We ran DFT-r2SCAN on FSi3Sr5 (I4/mcm) and found that its dNN(Si–Si) is 2.40 angstrom, its shortest Sr–F bond length is 2.48 angstrom and its shortest Sr–Si bond length is 3.27 angstrom.
We ran r²SCAN+rVV10 on C11H11N3O (P21) and found that its shortest H–N bond length is 1.01 angstrom, its shortest C–H bond length is 1.08 angstrom, its shortest C–O bond length is 1.26 angstrom, its shortest C–N bond length is 1.32 angstrom and its dNN(C–C) is 1.37 angstrom.
We ran r²SCAN+rVV10 on Rb3Na3CaBr8 (R-3m) and found that its shortest Ca–Br bond length is 2.91 angstrom, its shortest Na–Br bond length is 2.99 angstrom and its shortest Rb–Br bond length is 3.37 angstrom.
When Zr5Sb3N (P63/mcm) is calculated with DFT-r2SCAN, the shortest Zr–N bond length is 2.35 angstrom, the dNN(Zr–Zr) is 2.92 angstrom and the shortest Zr–Sb bond length is 2.93 angstrom.
We ran DFT-r2SCAN on P3Sc3Zr (P213) and found that its shortest Sc–P bond length is 2.60 angstrom and its shortest Zr–P bond length is 2.63 angstrom.
When B2O5Sr2 (Immm) is calculated with DFT-r2SCAN, the shortest B–O bond length is 1.37 angstrom and the shortest Sr–O bond length is 2.50 angstrom.
We ran r²SCAN+rVV10 on Be2Cl8RbSc (R-3) and found that its shortest Be–Cl bond length is 1.93 angstrom, its shortest Sc–Cl bond length is 2.49 angstrom and its shortest Rb–Cl bond length is 3.49 angstrom.
We ran r²SCAN+rVV10 on Ba7B4Se13 (C2/c) and found that its shortest B–Se bond length is 1.95 angstrom and its shortest Ba–Se bond length is 3.19 angstrom.
When C16H15BrN2O2 (Cc) is calculated with r²SCAN+rVV10, the shortest H–N bond length is 1.01 angstrom, the shortest C–H bond length is 1.08 angstrom, the shortest C–O bond length is 1.23 angstrom, the shortest C–N bond length is 1.34 angstrom, the dNN(C–C) is 1.38 angstrom and the shortest C–Br bond length is 1.90 angstrom.
When Mn3Ni7Ge2 (I4/mmm) is calculated with DFT-r2SCAN, the shortest Mn–Ni bond length is 2.49 angstrom, the shortest Ni–Ge bond length is 2.51 angstrom and the dNN(Ni–Ni) is 2.52 angstrom.
We ran DFT-r2SCAN on Na4Ru(NO2)6·H2O (C2/c) and found that its shortest H–O bond length is 0.97 angstrom, its shortest N–O bond length is 1.24 angstrom, its shortest Ru–N bond length is 2.05 angstrom and its shortest Na–O bond length is 2.34 angstrom.
We ran r²SCAN+U on LuNpO3 (Pnma) and found that its shortest Lu–O bond length is 2.20 angstrom and its shortest Np–O bond length is 2.31 angstrom.
We ran r²SCAN+rVV10 on CaSc2Te4 (Imma) and found that its shortest Sc–Te bond length is 2.88 angstrom and its shortest Ca–Te bond length is 3.06 angstrom.
We ran DFT-r2SCAN on ScTi3 (P63/mmc) and found that its dNN(Ti–Ti) is 2.90 angstrom and its shortest Sc–Ti bond length is 2.97 angstrom.
We ran DFT-r2SCAN on CuNi2Zn6 (P-3m1) and found that its shortest Cu–Zn bond length is 2.43 angstrom and its shortest Ni–Zn bond length is 2.46 angstrom.
We ran DFT-r2SCAN on Ba2AmTaO6 (C2/m) and found that its shortest Ta–O bond length is 2.00 angstrom, its shortest Am–O bond length is 2.31 angstrom and its shortest Ba–O bond length is 2.71 angstrom.
We ran r²SCAN+rVV10 on C12H14I6N2 (P-1) and found that its shortest C–H bond length is 1.08 angstrom, its shortest C–N bond length is 1.34 angstrom, its dNN(C–C) is 1.37 angstrom and its dNN(I–I) is 2.94 angstrom.
We ran DFT-r2SCAN on MnSi2TiY (I-4m2) and found that its dNN(Si–Si) is 2.39 angstrom, its shortest Mn–Si bond length is 2.53 angstrom, its shortest Ti–Si bond length is 2.53 angstrom and its shortest Y–Si bond length is 3.06 angstrom.
When KBeCmF6 (P21/m) is calculated with DFT-r2SCAN, the shortest Be–F bond length is 1.53 angstrom, the Cm–F nearest-neighbor distance is 2.34 angstrom and the shortest K–F bond length is 2.74 angstrom.
When Ag2MgRh (P4/mmm) is calculated with DFT-r2SCAN, the dNN(Ag–Ag) is 2.76 angstrom and the shortest Mg–Rh bond length is 2.76 angstrom.
We ran DFT-r2SCAN on GaPdPr (Pnma) and found that its shortest Pd–Ga bond length is 2.66 angstrom and its shortest Pr–Pd bond length is 2.97 angstrom.
We ran r²SCAN+rVV10 on Y6Sn2AsTe3 (C2/m) and found that its shortest Y–As bond length is 2.91 angstrom, its shortest Y–Sn bond length is 2.99 angstrom and its shortest Y–Te bond length is 3.11 angstrom.
We ran DFT-r2SCAN on CaMg3Zn4 (Pmma) and found that its shortest Mg–Zn bond length is 2.74 angstrom, its dNN(Zn–Zn) is 2.74 angstrom and its shortest Ca–Zn bond length is 3.13 angstrom.
When Br5Cs2V (I4mm) is calculated with r²SCAN+U+rVV10, the shortest V–Br bond length is 2.38 angstrom and the shortest Cs–Br bond length is 3.71 angstrom.
We ran r²SCAN+U on Br6InPuRb2 (P21/c) and found that its shortest Pu–Br bond length is 2.87 angstrom, its shortest In–Br bond length is 3.23 angstrom and its shortest Rb–Br bond length is 3.45 angstrom.
When Cs2RbAs2Cl9 (P-3m1) is calculated with r²SCAN+rVV10, the shortest As–Cl bond length is 2.35 angstrom, the shortest Cs–Cl bond length is 3.59 angstrom and the shortest Rb–Cl bond length is 3.62 angstrom.
When K2PaSe6Sm2 (C2/m) is calculated with r²SCAN+rVV10, the shortest Pa–Se bond length is 2.87 angstrom, the shortest Sm–Se bond length is 2.92 angstrom and the shortest K–Se bond length is 3.30 angstrom.
We ran DFT-r2SCAN on Ba3InRh2O9 (P63/mmc) and found that its shortest Rh–O bond length is 1.96 angstrom, its shortest In–O bond length is 2.12 angstrom and its shortest Ba–O bond length is 2.91 angstrom.
When PaSb4U (P4mm) is calculated with r²SCAN+rVV10, the dNN(Sb–Sb) is 3.05 angstrom, the shortest Pa–Sb bond length is 3.14 angstrom and the shortest U–Sb bond length is 3.15 angstrom.
We ran DFT-r2SCAN on CLaN2O2U (Cm) and found that its shortest C–N bond length is 1.23 angstrom, its shortest U–O bond length is 2.28 angstrom and its shortest La–O bond length is 2.40 angstrom.
We ran DFT-r2SCAN on Sm-type Ho and found that its dNN(Ho–Ho) is 3.51 angstrom.
We ran r²SCAN+rVV10 on CeNa2Se4Th (P2/m) and found that its shortest Th–Se bond length is 2.94 angstrom, its shortest Na–Se bond length is 2.98 angstrom and its shortest Ce–Se bond length is 2.99 angstrom.